DFT results

RPBE adsorption energies and vibrations in a desorption rate by detailed balance predicts that the Pt(111) surface under −2% strain at 180 °C has a desorption temperature of 386 K.
RPBE adsorption energies and vibrations in a desorption rate by detailed balance gives Pd(111) at −1.7% strain, 180 °C a desorption temperature of 481 K.